Simulation summary

Compound & System & Theory & Result \\
\hline
INT2, aqueous Zr–O bond cleavage of cluster Zr(OH)3–OZr(OH)3 (models ZrO2) by HF2⁻ with NH4⁺ & 3 further explicit waters, etchant at 1 mol/L, its parts already together, a path on which the metal first binds the new group; at this point: with the bond whole and a new group other than water on the metal & ωB97M-V/SMD//B3LYP-D4 & Zr–O(leaving group) Wiberg bond index 0.88 \\
third transition state in the aqueous cleavage of the Zr-O bond of Zr(OH)3-OZr(OH)3 (a cluster model of ZrO2) by HO2⁻ (keeping its O-O bond) & 3 further explicit waters, etchant at 1 mol/L, a path on which the metal first binds the new group; at this point: H transfer & ωB97M-V/SMD//B3LYP-D4 & Zr–O(leaving group) Wiberg bond index 0.47; intrinsic atomic orbital partial charge on the central zirconium atom 1.70 e; IAO charge on the leaving O -0.85 e \\